RPBE ΔSCF on r2SCAN+rVV10 geometries predicts that a C atom (in C5H5; bonded to H and 2 C; one of 2 alike) of the adsorbed product of the step RuCp2 → Ru(C5H5)* + C5H5* on Pt(111), with a quarter layer of O in fcc hollows (2×2) (coverage 0.94 per nm²) (remark: not checked against measurements; the program warned about the relaxation's electronic state; the product may have lower forms) has a vacuum-referenced C 1s binding-energy shift (work function of the adsorbate-free surface added) vs. C bonded to H, 2 C and Ru in gas-phase bis(cyclopentadienyl)ruthenium of -0.98 eV.
r2SCAN ΔSCF on r2SCAN+rVV10 geometries predicts that a C atom (in C7H9Mn; bonded to H, 2 C and Mn; one of 4 alike) of the adsorbed product of the step O-H* + Mn(EtCp)2 → O-Mn(EtCp)* + EtCpH on α-cristobalite SiO2(101) surface with 4.9 single silanol groups per nm² (coverage 0.61 per nm²) (remark: not checked against measurements; the free molecule's spin state is unsure; the product may have lower forms) has a C 1s BE shift from C with 4 bonded H neighbors in CH4 vapor of -1.46 eV, an initial-state part of BE(C 1s) − BE(1s of C bonded to 4 H in CH4 gas) of 0.72 eV and a final-state term of ΔBE(C 1s) vs. gas-phase CH4 (reference C bonded to 4 H) of -2.18 eV.
PBEsol ΔSCF on r2SCAN+rVV10 geometries gives a C atom (in C6H16HfN2; bonded to 3 H and C; one of 2 alike) of the adsorbed product of the step O-H* + O-Hf(NEtMe)3* → (O)2Hf(NEtMe)2* + HNEtMe (earlier: Hf(NEtMe)4 binds at O-H and loses NEtMe as HNEtMe) on hydroxylated m-ZrO2(-111) slab with 4.5 bridge-bonded OH per nm² of surface (coverage 0.75 per nm²) (remark: not checked against measurements; the product may have lower forms) a ΔBE(C 1s) vs. C bonded to 3 H and 1 C in Hf(NEtMe)4(g) of -0.56 eV.
PBEsol ΔSCF on r2SCAN+rVV10 geometries gives a C atom (in a molecule with no bond to the surface; bonded to H, 2 C and Ru; one of 8 alike) of intact adsorbed Ru(EtCp)2 on a-InGaZnO4 functionalized with OH at 6.9 groups/nm² (coverage 0.86 per nm²) (remark: not checked against measurements; one small patch, and a learned potential made the glass; the surface is metastable, as it has a lower form) a core-level C 1s binding-energy shift (relative to C bonded to H, 2 C and Ru in gaseous Ru(EtCp)2, a mean over 8 such atoms) of -0.66 eV.
r2SCAN ΔSCF on r2SCAN+rVV10 geometries predicts that a C atom (bonded to H and 2 C, and to Ru of the surface; one of 3 alike) of intact adsorbed aniline on clean Ru(0001) (coverage 0.99 per nm²) (remark: not checked against measurements) has a core-level C 1s binding-energy shift (relative to C bonded to H and 2 C in gaseous aniline, a mean over 3 such atoms, after adding the adsorbate-free surface's work function) of -0.21 eV, an initial-state part of the C 1s shift (relative to C bonded to H and 2 C in gaseous aniline, a mean over 3 such atoms, after adding the adsorbate-free surface's work function) of 2.41 eV and a final-state (screening) part of the C 1s shift (relative to C bonded to H and 2 C in gaseous aniline, a mean over 3 such atoms, after adding the adsorbate-free surface's work function) of -2.62 eV.
HSE06 ΔSCF on r2SCAN+rVV10 geometries predicts that a C atom (in C2H6N; bonded to 3 H and N; one of 4 alike) of the adsorbed product of the step Hf(NMe2)3* → Hf(NMe2)2* + NMe2* (earlier: Hf(NMe2)4 dissociates at its bond to NMe2) on clean anatase-TiO2(101) slab (coverage 0.86 per nm²) (remark: not checked against measurements; the product may have lower forms) has a C 1s binding-energy shift relative to gas-phase Hf(NMe2)4 (C bonded to 3 H and N), averaged over 8 atoms of this kind of -0.36 eV.
r2SCAN ΔSCF on r2SCAN+rVV10 geometries predicts that a C atom (in C7H6O; bonded to H and 2 C; one of 5 alike) of reacted benzaldehyde (inserted into a surface Si-N bond) on amorphous Si3N4 with 4.3 NH2 and 4.3 NH per nm² (coverage 0.86 per nm²) (remark: not checked against measurements; one small patch, and a learned potential made the glass; the surface is metastable, as it has a lower form; other products may be lower) has a core-level C 1s binding-energy shift (relative to C bonded to H and 2 C in gaseous benzaldehyde, a mean over 5 such atoms) of -1.18 eV, an initial-state part of the C 1s shift (relative to C bonded to H and 2 C in gaseous benzaldehyde, a mean over 5 such atoms) of -0.30 eV and a final-state (screening) part of the C 1s shift (relative to C bonded to H and 2 C in gaseous benzaldehyde, a mean over 5 such atoms) of -0.88 eV.
r2SCAN ΔSCF on r2SCAN+rVV10 geometries gives a C atom (in C4H10AlO; bonded to H, O and 2 C) of the adsorbed product of the step O-H* + AlMe2(OiPr) → O-AlMe(OiPr)* + CH4 on hydroxylated α-Al2O3(0001) termination with 15.3 μ-OH/nm² (coverage 0.73 per nm²) (remark: not checked against measurements; the product may have lower forms) a C 1s core-level shift with respect to C bound to H, O and 2 C in gas-phase dimethylaluminum isopropoxide of -1.72 eV and an initial-state part of the C 1s shift (relative to C bonded to H, O and 2 C in gaseous AlMe2(OiPr)) of -0.94 eV.
HSE06 ΔSCF on r2SCAN+rVV10 geometries gives a C atom (in C6H19AlN3; bonded to 3 H and N; one of 6 alike) of reacted Al(NMe2)3 (turned into C6H19AlN3 (with H from the slab, on Hf and O)) on a-HfO2 functionalized with OH at 6.7 groups/nm² (coverage 0.84 per nm²) (remark: not checked against measurements; one small patch, and a learned potential made the glass; other products may be lower) a C 1s ΔBE vs. C bonded to 3 H and N in the gas-phase TDMAA monomer of -0.06 eV.
HSE06 ΔSCF on r2SCAN geometries predicts that C on As's site next to Sn on In's site in CuAu-I ordered InGaAs2 (P-4m2) (In and Ga in alternate (001) planes (the real alloy is mostly random), charge 0, atom: C with 2 Ga at 2.07 Å, 1 Sn at 2.21 Å and 1 In at 2.29 Å, part of the defect) (remark: such values missed their lab check; one k-point can split like atoms by about 0.3 eV) has a ΔEB(C 1s) relative to C_As (q = -1) of 0.63 eV.
HSE06 ΔSCF on r2SCAN+rVV10 geometries predicts that a C atom (in C8H13Pt; bonded to H and 2 C; C-C 1.37 to 1.45 Å) of reacted Pt(MeCp)Me3 (split into C8H13Pt (on Ge and Si) and CH3 (on Si)) on buckled-dimer Si0.5Ge0.5(100)p(2×2) surface without adsorbates (coverage 0.82 per nm²) (remark: not checked against measurements; one random arrangement of the alloy; other products may be lower; less sure, as electrons probably drifted into a level that the hole pulls down) has a core-level C 1s binding-energy shift (relative to C bonded to H, 2 C and Pt in gaseous Pt(MeCp)Me3, a mean over 2 such atoms) of -0.96 eV.
PBEsol ΔSCF on r2SCAN geometries predicts that substitutional beryllium on the silicon site paired with the fluorine interstitial in 4H-SiC (4H polytype, charge -1, on the Si site with 4 C at 1.89 to 1.90 Å, atom: C with 1 F at 1.46 Å and 3 Si at 1.86 to 1.88 Å, 1.5 Å from the defect) (remark: such values missed their lab check) has a C 1s core-level shift relative to the same site in the perfect crystal of 1.51 eV and a C 1s BE shift referenced to the mean over C sites in the pristine host of 1.48 eV.
HSE06 ΔSCF on r2SCAN+rVV10 geometries predicts that a C atom (in C2H6In; bonded to 3 H and In; one of 2 alike) of the adsorbed product of the step InMe3 → InMe2* + Me* on bare Ge(100) p(2×2) surface with tilted dimers (coverage 0.78 per nm²) (remark: not checked against measurements; the product may have lower forms) has a C 1s BE shift relative to C coordinated to 3 H and one In in trimethylindium (TMI) vapor of -1.50 eV.
HSE06 ΔSCF on r2SCAN+rVV10 geometries gives a C atom (bonded to 3 H and Si; one of 3 alike) of intact adsorbed SiMe3Cl on pristine Cu2O(111) (coverage 0.81 per nm²) (remark: not checked against measurements; another termination may be more stable; the surface is metastable, as it has a lower form; includes a rearrangement of the slab; at best metastable, as a reacted form is lower) a C 1s photoelectron line shift in binding energy, with C coordinated to 3 H and one Si in TMCS vapor set to zero of -0.29 eV.
r2SCAN ΔSCF on r2SCAN+rVV10 geometries gives a C atom (in C6H18HfN3; bonded to 3 H and N; 2.0 Å above the adsorbate-free surface's top heavy atom; one of 5 alike) of the adsorbed product of the step Hf(NMe2)4 → Hf(NMe2)3* + NMe2* on pristine (010) facet of β-phase Ga2O3 (coverage 0.73 per nm²) (remark: not checked against measurements; the surface is metastable, as it has a lower form; the product may have lower forms) a C 1s binding-energy shift relative to gas-phase Hf(NMe2)4 (C bonded to 3 H and N), averaged over 8 atoms of this kind of 0.61 eV, an initial-state term of the C 1s BE shift, ref. C bonded to 3 H and N in gaseous Hf(NMe2)4 (average of 8 such atoms) of 1.78 eV and a screening (final-state) component of the C 1s XPS shift relative to the 8-atom average for C bonded to 3 H and N in free Hf[N(CH3)2]4 molecules of -1.17 eV.
HSE06 ΔSCF on r2SCAN+rVV10 geometries gives a C atom (in C6H18HfN3; bonded to 3 H and N; C-N 1.48 Å; one of 5 alike) of the adsorbed product of the step Hf(NMe2)4 → Hf(NMe2)3* + NMe2* on pristine AlN(10-10) (coverage 1.08 per nm²) (remark: not checked against measurements; the product may have lower forms) a C 1s binding-energy shift relative to gas-phase Hf(NMe2)4 (C bonded to 3 H and N), averaged over 8 atoms of this kind of -0.09 eV.
r2SCAN ΔSCF on r2SCAN+rVV10 geometries gives a C atom (bonded to O and S, and to 2 Mo of the surface) of intact adsorbed COS on bare Mo(110) (coverage 0.89 per nm²) (remark: not checked against measurements; partly dissociated, with a bond stretched by over 18%; at best metastable, as a reacted form is lower) a C 1s BE shift (adsorbate-free surface WF added, ref. C bound to O and S in COS gas) of -5.93 eV, an initial-state part of the C 1s shift (relative to C bonded to O and S in gaseous COS, after adding the adsorbate-free surface's work function) of -1.34 eV and a final-state (screening) part of the C 1s shift (relative to C bonded to O and S in gaseous COS, after adding the adsorbate-free surface's work function) of -4.59 eV.
HSE06 ΔSCF on r2SCAN+rVV10 geometries predicts that a C atom (bonded to 2 H, O and C) of intact adsorbed EtOH on wurtzite ZnO(10-10) fluorinated to 11.9 F/nm² (coverage 0.75 per nm²) (remark: not checked against measurements; the surface is metastable, as it has a lower form) has a C 1s binding energy shift relative to gas-phase C2H5OH (C bonded to 2 H, O and C) of 0.19 eV.
PBEsol ΔSCF on r2SCAN+rVV10 geometries predicts that a C atom (in CH3Al; bonded to 3 H and Al) of the adsorbed product of the step O-H* + O-AlMe2* → (O)2AlMe* + CH4 (earlier: AlMe3 monomer binds at O-H and loses Me as CH4) on hydroxylated hexagonal La2O3(0001) with a surface OH concentration of 10.0 × 10¹⁴ cm⁻² (coverage 0.83 per nm²) (remark: not checked against measurements; one of several forms of this termination; the surface is metastable, as it has a lower form; the product may have lower forms; a little less sure, as it converged slowly) has a ΔEB(C 1s) relative to gaseous Me3Al (reference C bound to 3 H and Al) of -2.20 eV.
HSE06 ΔSCF predicts that a C atom (bonded to 1 H at 1.09 Å and 3 Si at 1.87 to 1.88 Å; bonded to the added H; 3.4 Å into the 4H-SiC from the interface at the C face (000-1) of 4H-SiC) at interstitial H (charge +1; 2.3 Å into the 4H-SiC from the interface at the C face (000-1) of 4H-SiC) in a stack of nitrided SiO2/4H-SiC (polar faces) (remark: atoms' shifts narrowly missed their lab check; one small model of the interface) has a C 1s core-level shift relative to the same atom in the defect-free structure of 0.38 eV.
HSE06 ΔSCF on r2SCAN+rVV10 geometries predicts that a C atom (in C8H24N4Ta; bonded to 3 H and N; one of 8 alike) of reacted Ta(NMe2)5 (split into C8H24FN4Ta (with F from the slab, with no bond to the surface) and C2H6N (on Si)) on Si(100)-(2×1), with one F on each dimer atom (coverage 0.85 per nm²) (remark: not checked against measurements; other products may be lower) has a C 1s binding energy shift with respect to C bonded to 3 H and N in gaseous pentakis(dimethylamido)tantalum of 0.38 eV.
PBEsol ΔSCF on r2SCAN+rVV10 geometries predicts that a C atom (bonded to 3 H and C) of intact adsorbed EtSH on amorphous Ta2O5 with 4.7 OH per nm² (coverage 0.79 per nm²) (remark: not checked against measurements; one small patch, and a learned potential made the glass; the surface is metastable, as it has a lower form) has a ΔEB(C 1s) relative to C bonded to 3 H and C in C2H5SH(g) of -1.35 eV.
r2SCAN ΔSCF gives substitutional carbon on the arsenic site paired with substitutional silicon on the boron site in cubic BAs (charge 0, atom: C with 3 B at 1.72 Å and 1 Si at 1.89 Å, part of the defect) (remark: such values missed their lab check; one k-point can split like atoms by about 0.3 eV) a ΔEB(C 1s) relative to C_As (q = -1) of 0.63 eV, an initial-state component of the C 1s XPS chemical shift, referenced to carbon substituting for arsenic in the -1 charge state of 0.68 eV and a final-state component of the C 1s CLS (vs. C_As with q = -1) of -0.05 eV.
r2SCAN ΔSCF on r2SCAN+rVV10 geometries gives a C atom (in C6H18N3Ti; bonded to 2 H, N and C; one of 2 alike) of the adsorbed product of the step N-Ti(NEtMe)3* + NH3 → N-Ti(NH2)(NEtMe)2* + HNEtMe (earlier: Ti(NEtMe)4 binds at N-H and loses NEtMe as HNEtMe) on NH-terminated TiN(111) (1 ML of NH on the sites of the next N layer) (coverage 1.08 per nm²) (remark: not checked against measurements; an idealized termination; the product may have lower forms; the hole is probably overscreened in this small cell) a core-level C 1s binding-energy shift (relative to C bonded to 2 H, N and C in gaseous Ti(NEtMe)4, after adding the adsorbate-free surface's work function) of -2.13 eV and a final-state (screening) part of the C 1s shift (relative to C bonded to 2 H, N and C in gaseous Ti(NEtMe)4, after adding the adsorbate-free surface's work function) of -1.26 eV.
RPBE ΔSCF on r2SCAN+rVV10 geometries gives a C atom (bonded to 3 H and C; one of 3 alike) of intact adsorbed tBuOH on clean Ir(111) (coverage 0.98 per nm²) (remark: not checked against measurements) a core-level C 1s binding-energy shift (relative to C bonded to 3 H and C in gaseous tBuOH, after adding the adsorbate-free surface's work function) of -0.75 eV.
r2SCAN ΔSCF on r2SCAN+rVV10 geometries predicts that a C atom (in C2H5Zn; bonded to 2 H, C and Zn) of the adsorbed product of the step ZnEt2 → ZnEt* + Et* on bare InAs(110) (coverage 0.64 per nm²) (remark: not checked against measurements; the product may have lower forms) has a ΔBE(C 1s) relative to C bonded to 2 H, C and Zn in gaseous ZnEt2 of -0.86 eV, an initial-state contribution to ΔEB(C 1s) relative to C bonded to 2 H, C and Zn in gas-phase Zn(C2H5)2 of 1.06 eV and a final-state (screening) part of the C 1s shift (relative to C bonded to 2 H, C and Zn in gaseous ZnEt2) of -1.92 eV.
r2SCAN ΔSCF on HSE06 geometries predicts that a C atom (bonded to 1 F at 1.48 Å and 3 Si at 1.88 to 1.90 Å; bonded to the added F; 1.1 Å into the 4H-SiC from the interface at the C face (000-1) of 4H-SiC) at a C dangling bond (backed by three Si) with added F (charge 0; 0.4 Å into the 4H-SiC from the interface at the C face (000-1) of 4H-SiC) in a stack of 4H-SiC(0001)/Al2O3 interface structure (remark: atoms' shifts narrowly missed their lab check; one small model of the interface; includes a wider rearrangement of the stack) has a C 1s core-level shift relative to the same atom in the defect-free structure of 2.19 eV.
r2SCAN ΔSCF predicts that substitutional carbon on the boron site paired with substitutional silicon on the boron site in zinc blende BN (charge 0, atom: C with 3 N at 1.49 to 1.53 Å and 1 Si at 1.87 Å, part of the defect) (remark: such values missed their lab check) has a ΔEB(C 1s) relative to C_N (q = -1) of 5.85 eV, an initial-state component of the C 1s XPS chemical shift, referenced to carbon substituting for nitrogen in the -1 charge state of 6.23 eV and a final-state component of the C 1s CLS (vs. C_N with q = -1) of -0.38 eV.
PBEsol ΔSCF on r2SCAN+rVV10 geometries predicts that a C atom (bonded to 3 H and C; one of 2 alike) of intact adsorbed iPrOH on bare W(110) (coverage 0.88 per nm²) (remark: not checked against measurements; the hole is probably overscreened in this small cell) has a core-level C 1s binding-energy shift (relative to C bonded to 3 H and C in gaseous iPrOH, a mean over 2 such atoms, after adding the adsorbate-free surface's work function) of -0.42 eV.
PBEsol ΔSCF on r2SCAN+rVV10 geometries predicts that a C atom (in C2H4; bonded to 2 H and C, and to Rh of the surface; one of 2 alike) of the adsorbed product of the step Et* → CH2=CH2* + H* (earlier: Et is adsorbed alone) on clean Rh(111) (coverage 1.01 per nm²) (remark: not checked against measurements; the product may have lower forms) has a C 1s CLS (reference: C bonded to 3 H and C in C2H6 gas, adsorbate-free surface WF added) of -1.70 eV.
HSE06 ΔSCF on r2SCAN+rVV10 geometries gives a C atom (in C2H6In; bonded to 3 H and In; C-In 2.23 Å) of reacted InMe3 (split into C2H6In (on In and P) and CH3 (on P)) on pristine InP(110) (coverage 0.68 per nm²) (remark: not checked against measurements; other products may be lower) a C 1s BE shift relative to C coordinated to 3 H and one In in trimethylindium (TMI) vapor of -1.21 eV.
PBEsol ΔSCF on r2SCAN+rVV10 geometries predicts that a C atom (in C6H5CoO; bonded to H, 2 C and Co, and to Ti of the surface) of the adsorbed product of the step CoCp(CO)2 → Co(C5H5)(CO)* + CO* on clean Ti(0001) (coverage 0.84 per nm²) (remark: not checked against measurements; the product may have lower forms) has a core-level C 1s binding-energy shift (relative to C bonded to H, 2 C and Co in gaseous CoCp(CO)2, after adding the adsorbate-free surface's work function) of -1.59 eV.